According to RPBE, rock salt TiN (Fm-3m) ((110) biaxial strain, ε = -2%) has a density of states within about 0.2 eV of the Fermi energy of 0.424 states/eV per atom, a mean Fermi velocity ⟨v_F⟩ of 6.957 10⁵ m/s, an E_strain of 13.90 meV per atom and an avg. in-plane stress (+ = tension) of -11.77 GPa. According to PET-OMAD-S+D3(BJ) (machine-learned potential), K2BaS2 (P-3m1) has a cell volume per atom of 30.2 A^3/atom.